Computed values

F on N's site with added H near the interface of Si3N4 on the polar faces of GaN, 6.1 Å from the Si3N4/Ga-face GaN(0001) interface (interface 1), on the GaN side by HISS (remark: one site in one model; the same calculation in HSE06 missed its lab check) -> (+3/+1) charge transition level above the VBM of GaN 2.05 eV